Calculated properties

## Al<sub>3</sub>CdSb<sub>4</sub> (I-42m, tetragonal), (1 0 1) face
DFT-r2SCAN results
work function: 4.62 eV

## Fe<sub>6</sub>As<sub>4</sub>O<sub>15</sub> (P-1, triclinic)
DFT-HSE06 results
theoretical least direct gap: 2.77 eV

## Sn<sub>3</sub>Ir<sub>2</sub>La<sub>4</sub>Ge<sub>2</sub> (C2/m, monoclinic)
DFT-r2SCAN results
density: 8.46 g/cm³
energy above competing phases: 54 meV/atom
cohesive energy: 5.17 eV/atom
states at Fermi level: 0.60 per eV per atom

## Ni<sub>8</sub>Zr<sub>3</sub>Mg (R3m, rhombohedral)
DFT-r2SCAN results
shear modulus: 82 GPa
Young's modulus: 212 GPa